Computed values

Calculations on Hf substituting for Zr (site 1 of 2) in Zr3Ta4C7 in C2/m (1 in 9) with HSE06 yield a ΔE_sub of -0.05 eV.
With HSE06, we obtain for a neutral Sr(Sn) center (5-fold site) in tetragonal Sr2Au4AgSn3 in #115 (30-atom cell) a DOS within ~0.4 eV of E_F of 0.304 states/eV per atom.